Simulation summary

an O vacancy with added 2 Cl near the interface of amorphous SiO2 on amorphous InGaZnO4 (model 2), 1.2 Å into the amorphous InGaZnO4 from interface 1
functional: hybrid DFT (HSE06)
remark: one site in one model; includes a wider rearrangement of the stack; this method missed its lab check
trap energy E_T − E_V for the +2/0 transition, with respect to the a-InGaZnO₄ valence band: 1.27 eV

oxygen vacancy near the a-Al₂O₃/a-InGaZnO₄ interface, distance to interface 2 = 3.1 Å, in a-Al₂O₃, Al coordination number 3
functional: TASK
remark: one site in one model; one charge is only metastable; the same calculation in HSE06 missed its lab check
trap energy E_T − E_V for the +1/0 transition, with respect to the a-InGaZnO₄ valence band: 3.06 eV